N12 gives the (0001) surface of Ti3Mo2 [R-3m] (18.3 Å film) (remark: doubtful: it includes the strain energy of another functional's geometry) a surface energy of 2.52 J/m². MACE-MPA-0 (machine-learned potential) gives the (110) HfCrFeAl surface [F-43m] (4.3-Å-thick slab) a surface energy of 1.82 J/m². DFT-LDA predicts that the (100) Co2PtSi2 surface [P4/mbm] (6.6-Å-thick slab) (remark: doubtful: it includes the strain energy of another functional's geometry) has a surface energy of 2.67 J/m². r2SCAN+SOC gives the (110) surface of Pt5PdCu4 [P4/mmm] (7.7 Å film) (remark: doubtful: it includes the strain energy of another functional's geometry) a surface energy of 1.98 J/m². DFT (PBEsol) predicts that the (010) Au5Cu surface [Amm2] (7.1-Å-thick slab) has a surface energy of 1.26 J/m². r2SCAN+SOC gives the (010) In3SbS6 surface [P21/m] (3.8-Å-thick slab) (remark: doubtful: it includes the strain energy of another functional's geometry) a surface energy of 0.27 J/m². r2SCAN+SOC predicts that the (010) La2PdZn surface [P21/m] (9.2-Å-thick slab) (remark: doubtful: it includes the strain energy of another functional's geometry) has a surface energy of 0.89 J/m². SCAN+rVV10 predicts that the (11-20) ordered In0.5Ga0.5As0.25Sb0.75 surface [P3m1] (11.0-Å-thick slab) (remark: doubtful: it includes the strain energy of another functional's geometry) has a surface energy of 0.42 J/m². r2SCAN meta-GGA gives the (101) Y5Ir4Ni surface [P4/mmm] (9.8-Å-thick slab) a surface energy of 1.87 J/m². r2SCAN meta-GGA predicts that the (100) HfMoGe surface [Pnma] (3.5-Å-thick slab) has a surface energy of 2.60 J/m². DFT (PBEsol) predicts that the (010) surface of MgHf5N6 [C2/m] (14.2 Å film) has a surface energy of 3.40 J/m². r2SCAN meta-GGA predicts that the (100) ScNi2B2C surface [I4/mmm] (8.4-Å-thick slab) has a surface energy of 2.56 J/m². MACE-MPA-0 (machine-learned potential) predicts that the (11-20) Co4PtNi3 surface [R3m] (5.1-Å-thick slab) has a surface energy of 2.26 J/m². optB88-vdW gives the (11-20) Hf2TiSiC4 surface [P3m1] (6.8-Å-thick slab) (remark: doubtful: it includes the strain energy of another functional's geometry) a surface energy of 1.92 J/m². PET-OMat-S (machine-learned potential) gives the (001) rock-salt ThC surface [Fm-3m] (13.2-Å-thick slab) a surface energy of 0.77 J/m². MACE-MPA-0 (machine-learned potential) predicts that the (100) surface of BaDy2NiO5 [Immm] (7.5 Å film) has a surface energy of 1.23 J/m². r2SCAN+rVV10 predicts that the (001) surface of LaIrO4 [P21/c] (11.1 Å film) has a surface energy of 1.17 J/m². HSEsol gives the (11-20) FeCo3Pd2 surface [P3m1] (7.8-Å-thick slab) (remark: doubtful: it includes the strain energy of another functional's geometry) a surface energy of 1.84 J/m². HSE06 hybrid DFT gives the (001) V3WCr surface [C2/m] (11.7-Å-thick slab) (remark: doubtful: it includes the strain energy of another functional's geometry) a surface energy of 3.06 J/m². r2SCAN+rVV10 gives the (101) surface of Mg5Ag4Zn [P4/mmm] (9.8 Å film) a surface energy of 1.27 J/m². MACE-MPA-0 (machine-learned potential) predicts that the (100) Mg7Sn surface [I4/mmm] (11.2-Å-thick slab) has a surface energy of 0.63 J/m². HSE06 hybrid DFT gives the (110) Rb2PbO3 surface [Pnma] (7.9-Å-thick slab) a surface energy of 0.31 J/m². r2SCAN meta-GGA predicts that the (110) Hf4PdCu surface [P4/mmm] (11.2-Å-thick slab) has a surface energy of 1.98 J/m². PET-OMat-S (machine-learned potential) predicts that the (100) Ti6Ni2N surface [C2/m] (10.1-Å-thick slab) has a surface energy of 2.18 J/m².